Computed values

| Compound | Symmetry | Functional | Remark | net magnetization [μB per atom] |
|---|---|---|---|---|
| Mg2Pd5Cu | #55 | r2SCAN meta-GGA | - | 0.00 |
| V5SiB2 | I4/mcm | r2SCAN meta-GGA | - | 0.00 |
| Pr2Zr2O7 | Fd-3m | r2SCAN meta-GGA | 4f moments left out | 0.00 |
| V2Co | #139 | r2SCAN meta-GGA | - | 0.50 |
| HfSiO4 | #216 | r2SCAN meta-GGA | - | 0.00 |
| Pd4Sn3 | #139 | r2SCAN meta-GGA | - | 0.00 |
| Ba2Pd | Pnma | r2SCAN meta-GGA | - | 0.00 |
| Sc2Co3Be | #166 | r2SCAN meta-GGA | - | 0.59 |
| Ba2Ca3Mg2 | #65 | GGA-PBEsol | - | 0.00 |
| Mg3Ag6Zn | #11 | r2SCAN meta-GGA | - | 0.00 |
| Zr6PtSn | #200 | r2SCAN meta-GGA | - | 0.00 |
| Sr7Ag8In(AsO4)8 | P1 | HSE06 hybrid DFT | - | 0.00 |